Calculations on r-Al₂Ti with DFT-HSE06 yield a DOS within ~0.4 eV of EF of 0.324 states/eV per atom. Calculations on tantalum tungsten selenide (TaWSe₄) (P-6m2) with r2SCAN+rVV10 yield a DOS within ~0.4 eV of EF of 0.360 states/eV per atom. Calculations on a neutral missing Si atom (5-fold site) in calcium rhodium aluminum silicide (Ca₂Rh₄AlSi₃) (P-4m2) (cell size N_atoms = 40) with MVS yield a DOS within ~0.4 eV of EF of 0.405 states/eV per atom. Calculations on a neutral Ag vacancy (2-fold site) in Ag3VF8 (C222) (36-atom cell) with DFT (LDA) yield a DOS within ~0.4 eV of EF of 0.391 states/eV per atom, a net spin magnetisation per cell of 0.000 μ_B and a maximum site-projected spin moment of 0.000 μ_B. Calculations on a Br atom occupying a Te lattice site in yttrium telluride (Y₅Te) (P4/mmm) (site fraction 1/4) with optB88-vdW yield a DOS within ~0.4 eV of EF of 1.351 states/eV per atom. Calculations on a neutral Sc vacancy in Ca3Sc2HfAs6 (C2/m) (36-atom cell) with DFT-HSE06 yield a DOS within ~0.4 eV of EF of 0.124 states/eV per atom. With DFT-HSE06, we obtain for a Pb atom occupying an In lattice site (site 1 of 5) in intermetallic Cu₁₁In₉ (P2/m) (site fraction 1/18) a DOS within ~0.4 eV of EF of 0.219 states/eV per atom. With DFT-HSE06, we obtain for a neutral missing Sc atom in L21 GaNi₂Sc (cell size N_atoms = 32) a DOS within ~0.4 eV of EF of 0.512 states/eV per atom. With DFT-HSE06, we obtain for a neutral missing Rh atom in palladium rhodium sulfide (PdRh₂S₄) (I4₁/amd) (cell size N_atoms = 28) a DOS within ~0.4 eV of EF of 0.406 states/eV per atom. With DFT-r2SCAN, we obtain for intermetallic Zr₄Ti₇VMo₄ (C2/m) (dopants far apart) (remark: doubtful: the cells may differ in a second way, such as a distortion that only some of them made, so their differences needn't come from the stated change) a DOS within ~0.4 eV of EF of 1.284 states/eV per atom and a pair binding energy (negative = bound) of -0.044 eV. Calculations on an As atom occupying a Ge lattice site (site 3 of 4) in CGeSi (P1) (site fraction 1/8) with r2SCAN+SOC yield a DOS within ~0.4 eV of EF of 0.165 states/eV per atom. With r2SCAN-L, we obtain for TaW3S3Se5 (P3m1) a DOS within ~0.4 eV of EF of 0.207 states/eV per atom.